Computed values

dissociation of SiCl₃I* into SiCl₂I* and Cl* on the Si-terminated HfSi(210) surface (lattice parameters b < c < a) | RPBE//rev-vdW-DF2 (remark: an adsorbate has partly split; it probably has a faster way to split; no saddle was found on the path; the top lies below the separated reactants or products) | maximum energy along the proposed reaction path, relative to the adsorbed reactant -0.01 eV
gas-phase dissociative electron attachment e⁻ + La(OMe)3 → La(OMe)2⁻ + OCH3 | ωB97M-V//ωB97X-D3(BJ) (remark: not checked against measurements) | 0 K thermochemical limit for the reaction 4.03 eV
InGaZnO₄ in the amorphous phase, O atom (bonded to 2 In and 1 Ga; to 2 In and 2 Ga without the defect; 2.79 Å from the defect) at an O vacancy holding two H (charge +2; as one H on metal and a hydroxyl; the missing O was bonded to 1 Ga and 3 Zn; nearest metals Zn at 1.8 Å, Zn at 1.9 Å, Zn at 2.7 Å, Ga at 3.1 Å and In at 3.4 Å) | LAK on r2SCAN geometries (remark: such values missed their lab check; a learned potential made the glass) | ¹⁷O quadrupole coupling constant (C_Q) 3.77 MHz
aqueous cleavage of the Hf-O bond of Hf(OH)3-OZr(OH)3 (a cluster model of doped or mixed HfO2) by HCl, with 3 extra waters treated explicitly, 1 mol L⁻¹ preassembled etchant, metal first coordinates the incoming group | LC-ωPBE-D3(BJ)/SMD//B3LYP-D4 (remark: this method missed its lab check; the metal has fewer neighbors than in many solids, so may react far more easily than its film; the metal may hold too few waters; ωB97M-V's barriers on metals are below measured ones; forms with a further bridge, which can be much lower, were left out) | maximum Gibbs energy rise from the reactants or any minimum to a later transition state at 25 °C 77.9 kJ/mol | log10 of the reaction rate per bond in 1/s from the Eyring equation at 25 °C with the preassociated etchant complex at 1 M -0.9